First-principles data

At the r2SCAN meta-GGA level, Be (P63/mmc) (in tension along [0001], other stresses relaxed) (remark: not checked against measurements) shows an engineering tensile strain at peak stress of 17.5 %.

According to GGA-PBEsol, zirconium dioxide (ZrO2) (P4_2/nmc) (tetragonal structure, uniaxial tension along [100], other stresses relaxed) (remark: not checked against measurements; the functionals may not fail in the same way; in r2SCAN an instability sets in before the peak) has an engineering tensile strain at peak stress of 35 %.